First-principles data

DD-PBE0 on HSE06 geometries gives N on C's site next to a vacancy of Si in 4H-SiC in P63mc (4H polytype, charge 0, spin 3/2, on the hexagonal site of C and the quasi-cubic site of Si, about Cs symmetry, nucleus: C with 4 Si at 1.87 to 1.90 Å, 2.9 Å from the atom with the most spin, mean of 2 alike) (remark: a state with opposed spins is lower; not HSE06's ground state) a ¹³C isotropic hyperfine parameter a_iso of 6.27 MHz, an axial component b of the carbon-13 hyperfine tensor (A∥ = a + 2b) of 1.94 MHz and a local spin population from Voronoi analysis of 0.051 electrons.